First-principles data

| formula | space group | case | method | result | expt. |
|---|---|---|---|---|---|
| Ta₂Ge | Pnma, orthorhombic | point defect Clᵢ | DFT-r2SCAN | E_bind (single Cl interstitial) -3.56 eV; lattice volume expansion due to a single chlorine interstitial 19.7 Å³; change in total magnetic moment of the cell on adding one Cl atom 0.00 μ_B | - |
| Hf₃Se₂ | I4/mmm, tetragonal | - | DFT-r2SCAN | atomic volume 21.8 Å3/atom | - |
| GaAl₂N₃ | Cm, monoclinic | - | r²SCAN+rVV10 | incompressibility 209 GPa | - |
| Zr7TiV16O56 | R-3 | - | PBE0 | calculated SOC-corrected band gap 4.73 eV; volumetric mass density 2.88 g cm⁻³; energy above the lowest-energy combination of other phases 1 meV per atom | - |
| MgGa₂GeN₄ | I4̄2m, tetragonal | - | G0W0 from r²SCAN | calculated electronic energy gap Eg in the G0W0 approximation 3.79 eV | - |
| BiSb₃Se₆ | P2₁/m, monoclinic | - | r²SCAN+rVV10 | lowest antisite pair formation energy -0.05 eV | - |
| dihafnium nitride(111) slab | P4₂/mnm, tetragonal | - | r²SCAN+rVV10 | electron work function 4.14 eV | - |
| ScCo6As4 | P-6m2 | - | DFT-r2SCAN | atomic volume 12.9 Å3/atom | - |
| Ag₄SiSe₄ | I4̄, tetragonal | - | DD-RSH-CAM with spin-orbit coupling | calculated Eg^dir − Eg (DD-RSH-CAM) 0.58 eV | - |
| Ti₂NbSi | Cmcm, orthorhombic | - | DFT-r2SCAN | shear modulus G 77 GPa; Young's modulus 198 GPa | - |
| BiCuOS | P4/nmm | - | HSE06 with spin-orbit coupling | calculated electronic band gap 1.04 eV | optical gap = 1.1 eV (powder, 298 K, approximate, optical absorption spectroscopy) |
| CuNi₇S₁₆ | R3̄, rhombohedral | - | DFT-r2SCAN | volumetric mass density 4.44 g cm⁻³; energy above the lowest-energy combination of other phases 4 meV per atom; cohesion energy 3.88 eV atom⁻¹; density of states at the Fermi level 0.11 per eV per atom | - |